Computed values

According to r2SCAN, an additional F atom in a-Ru<sub>70</sub>Ta<sub>30</sub> (in one cell, at the highest saddle of the easiest endless path, with nearby atoms Ru 2.10, Ru 2.19, Ru 2.40, Ta 2.45, Ta 2.46, Ru 2.54 Å away) (remark: a learned potential made the glass) has an imaginary vibrational wavenumber of the fluorine atom in a frozen host matrix, lowest of three modes of 173 cm-1, a F vibrational frequency (host atoms fixed, middle of three modes) of 250 cm-1 and a vibrational frequency ν<sub>max</sub> of F (highest of 3 modes, fixed host) of 390 cm-1.